DFT results

cubic Sc3SnN (Pm-3m)
functional: PBEsol with the coupling to phonons
γ: 9.28 mJ/(mol K²)